First-principles data

PBE run on TiTe₂, ultrathin sheet (remark: doubtful: it includes the strain energy of another functional's geometry) finished: energy of formation = -0.7 eV per atom